ScNbO4 (space group P-4m2)
functional: DFT (r2SCAN)
remark: doubtful
electron effective mass m*: 0.68 mₑ

insoluble anhydrite (CaSO4), -1.6% uniaxial strain along [100]
functional: DFT (r2SCAN)
electron effective mass m*: 0.52 mₑ

ordered Zr0.25Ti0.75O2 (space group C222), +1.5% uniaxial strain along [010]
functional: GFN1-xTB (tight binding)
remark: doubtful
electron effective mass m*: 1.27 mₑ

cubic RbPbBr3, on the lattice of CsPbBr3
functional: DFT (LDA)
electron effective mass m*: 0.19 mₑ

NASICON-type RbSn2P3O12, +1.6% uniaxial strain along [0001], other dimensions held
functional: DFT-PBEsol
electron effective mass m*: 0.51 mₑ

WMoSTe3 (space group Pmc21), +3% biaxial strain in the (001) plane, other dimensions held
functional: vdW-DF-cx
electron effective mass m*: 0.56 mₑ

ordered W0.5Mo0.5O3 (space group P21), -3% biaxial strain in the (001) plane, other dimensions held
functional: DFT (r2SCAN)
remark: doubtful
electron effective mass m*: 0.60 mₑ

ordered Mg0.75Zn0.25O (space group P3m1), -1.5% biaxial strain in the (11-20) plane
functional: PBE+D4
electron effective mass m*: 0.31 mₑ

14H-SiC (space group P3m1), -1.5% biaxial strain in the (10-10) plane
functional: DFT-PBE
electron effective mass m*: 0.45 mₑ
observed: unstrained SiC (phase not stated): electron mass 0.6 m_e (mean value)

YSc2Al2N5 (space group R3m), at 3 GPa
functional: DFT (LDA)
remark: doubtful: the gap is so narrow that the bands may be inverted
electron effective mass m*: 0.30 mₑ

Cd2ZnCl6 (space group P-3m1), +1.5% uniaxial strain along [11-20]
functional: DFT-PBE
electron effective mass m*: 0.71 mₑ

LaScGa2O6 (space group P4/mmm)
functional: DFT-PBE
electron effective mass m*: 0.92 mₑ

M'-type YTaO4
functional: TPSS
electron effective mass m*: 1.75 mₑ

orthorhombic tridymite (SiO2) (space group C2221), -1.5% uniaxial strain along [010]
functional: DFT-PBE
electron effective mass m*: 0.55 mₑ
observed: SiO2 (amorphous): electron mass 0.5 m_e (film, tunnelling effective mass, thermally grown thin oxide, Fowler-Nordheim tunnelling)

Sr2ZrPbO6 (space group P4/mmm)
functional: DFT (LDA)
electron effective mass m*: 0.23 mₑ

B2 KBr
functional: WC
electron effective mass m*: 0.32 mₑ
observed: KBr (Fm-3m): electron mass 0.7 m_e (polaron mass, cyclotron resonance)

CsKAs2F12 (space group P-1)
functional: DFT-PBEsol
electron effective mass m*: 0.88 mₑ

CSiO4 (space group P321)
functional: DFT (r2SCAN)
electron effective mass m*: 0.65 mₑ

orthorhombic MgSiN2, -0.5% biaxial strain in the (010) plane
functional: DFT-PBE
electron effective mass m*: 0.35 mₑ

cubic perovskite CsPbF3, +1.5% uniaxial strain along [001]
functional: DFT-PBEsol
electron effective mass m*: 0.41 mₑ

AlBN2 (space group P-4m2), +2% biaxial strain in the (100) plane
functional: DFT-PBE
electron effective mass m*: 0.42 mₑ

MgZnSc4O8 (space group F-43m)
functional: DFT-PBEsol
electron effective mass m*: 0.53 mₑ

ZrCl4 (space group P2/c), -4.5% uniaxial strain along [010], other dimensions held
functional: PBE+D3(BJ)
remark: doubtful
electron effective mass m*: 2.81 mₑ

ordered Sc0.5Ga0.5N (space group P3m1), +3% biaxial strain in the (11-20) plane
functional: DFT-PBEsol
electron effective mass m*: 0.21 mₑ

RbF, nanosheet
functional: DFT (r2SCAN)
electron effective mass m*: 0.85 mₑ

Hf2GeO6 (space group Immm)
functional: DFT-PBEsol
electron effective mass m*: 0.50 mₑ

cubic perovskite YAlO3 (space group Pm-3m), at 7.5 GPa
functional: DFT-PBEsol
electron effective mass m*: 0.44 mₑ

Hf2N2S (space group P-3m1)
functional: TPSS
electron effective mass m*: 0.44 mₑ

HfTi3O8 (space group C2/m)
functional: GLLB-SC
remark: doubtful
electron effective mass m*: 1.28 mₑ

BaFe2TiO6 (space group R3)
functional: PBE+U
remark: doubtful
electron effective mass m*: 5.14 mₑ

NaAlTe2 (space group I4/mcm), -0.5% biaxial strain in the (001) plane
functional: DFT-PBE
electron effective mass m*: 0.29 mₑ

Ca2BiH (space group P-6m2), at 6 GPa
functional: DFT-PBEsol
electron effective mass m*: 1.10 mₑ